formula  space group  case  functional  remark  result
ZrCu$_2$Ga(110)  Fm$\bar{3}$m  4.3 Å slab  LDA  doubtful: it includes the strain energy of another functional's geometry  specific surface energy 1.9 J/m^2
inverse perovskite Sr$_3$GeO(100)  Pnma  14.2 Å slab  HSE06  -  electron affinity 1.6 eV
delafossite CuInO2  R-3m  Rh substituting for In, 1 in 7  r2SCAN+rVV10  -  calculated widest DOS gap near the Fermi level E$_F$ 0.877 eV; calculated HOMO-LUMO gap 0.877 eV
Zr$_2$InGa$_2$  P4/mbm  neutral In antisite on the Ga site, cell size N$_{atoms}$ = 30  r²SCAN  -  density of electronic states g(E) within roughly 0.4 eV on either side of the Fermi level 0.441 states/eV per atom
Y$_2$Ti$_2$Ga$_2$B  C2/m  -  MACE-MPA-0 (machine-learned potential)  -  θ$_D$ from the mean sound velocity 282.5 K
CaGa3Al  I4mm  -  HSE06  -  density of electronic states g(E) within roughly 0.4 eV on either side of the Fermi level 0.208 states/eV per atom
Co$_4$Al$_3$SiGe$_4$  I$\bar{4}$2m  -  PBEsol  -  density of electronic states g(E) within roughly 0.4 eV on either side of the Fermi level 0.611 states/eV per atom; formation energy referenced to the P4/nmm phases of CoSiGe and CoAlGe -1.809 meV/atom
Pd$_5$Au$_2$Cu  Pbam  neutral Pd antisite on the Cu site, cell size N$_{atoms}$ = 32  HSE12s  -  density of electronic states g(E) within roughly 0.4 eV on either side of the Fermi level 0.586 states/eV per atom